Computed values

compound & symmetry & system & method & remark & ⁸⁹Y hyperfine A-tensor eigenvalue of smallest magnitude [MHz] & intermediate-magnitude principal value of the ⁸⁹Y hyperfine tensor [MHz] & yttrium-89 principal hyperfine coupling of greatest magnitude [MHz] \\
\hline
hexagonal La2O3 & P-3m1 & Y on La's site next to interstitial H, charge 0, spin 1/2, about Cs symmetry, nucleus: Y with 7 O at 2.24 to 2.74 Å, part of the defect, 4.8 Å from the atom with the most spin & HSE06 hybrid DFT & this charge is never the stable one; the isotropic part lacks core polarization & -2.93 & -2.94 & -4.17 \\
bixbyite yttrium oxide & - & iron on the yttrium site, charge +1, spin 2, on the Y site with 6 O at a mean 2.28 Å, about Ci symmetry, nucleus: Y with 6 O at 2.25 to 2.43 Å, 3.48 Å from the atom with the most spin, mean of 2 alike & HSE06 hybrid DFT & hardly checked against measurements for such a metal; the isotropic part lacks core polarization & -0.73 & -0.86 & -1.27 \\
HZO (HfZrO$_{4}$) & Pc, No. 7 & yttrium-carbon pair (Y$_{Hf}$–C$_{O}$), polar orthorhombic phase, Hf and Zr in alternate (001) planes, charge 0, spin 1/2, on the O site with 2 Hf and 2 Zr at a mean 2.19 Å, about C1 symmetry, nucleus: Y with 7 O at 2.16 to 3.02 Å and 1 C at 2.61 Å, part of the defect, 2.61 Å from the atom with the most spin & HSE06 hybrid DFT & this charge is never the stable one; the isotropic part lacks core polarization & -7.74 & -7.94 & -16.3 \\
tetragonal zirconium silicate (ZrSiO$_{4}$) & I4$_{1}$/amd, No. 141 & yttrium-yttrium pair (Y$_{Zr}$–Y$_{Zr}$), charge -1, spin 1/2, about Cs symmetry, nucleus: Y with 8 O at 2.17 to 2.39 Å, part of the defect, 2.34 Å from the atom with the most spin & HSE06 hybrid DFT & the isotropic part lacks core polarization & 3.45 & 3.53 & 3.87 \\
wurtzite aluminum nitride & - & vacancy-yttrium pair (V$_{N}$–Y$_{Al}$), charge 0, spin 1/2, about Cs symmetry, nucleus: Y with 4 N at 2.16 to 2.85 Å, part of the defect and with the most spin & HSE06 hybrid DFT & hardly checked against measurements for such a metal; the orbital term is left out, and may be large; the isotropic part lacks core polarization & -3.46 & 4.03 & -19.3 \\
monoclinic zirconia & P2$_{1}$/c, No. 14 & yttrium-chlorine pair (Y$_{Zr}$–Cl$_{O}$), charge -1, spin 1/2, on the O site with 3 Zr at a mean 2.09 Å, about C1 symmetry, nucleus: Y with 6 O at 2.16 to 2.35 Å and 1 Cl at 2.67 Å, part of the defect, 3.65 Å from the atom with the most spin & HSE06 hybrid DFT & hardly checked against measurements for such a metal; the isotropic part lacks core polarization & 0.22 & 0.32 & 0.45 \\